Within r²SCAN molecular dynamics, one impact of a neutral 50 eV Ar atom on Si(111) surface terminated by one H per top-layer Si, after replacement of 7.8 per nm² of the H by F (normal incidence, b(F) = 1.72 Å and b(Si) = 1.72 Å, with F 1.6 Å above the top and Si at it, T_s = 0 K, depth counted from the highest atom of the host, positive below) (remark: one trajectory, not a mean) is found to have a kinetic energy of the target slab 0.8 fs into the simulation of 0.00 eV, a kinetic energy of the target slab 5 fs into the simulation of 0.00 eV, a kinetic energy of the target slab 9.2 fs into the simulation of 0.01 eV, a kinetic energy of the target slab 13.4 fs into the simulation of 0.19 eV, a kinetic energy of the target slab 17.7 fs into the simulation of 1.13 eV and a kinetic energy of the target slab 22.1 fs into the simulation of 2.33 eV.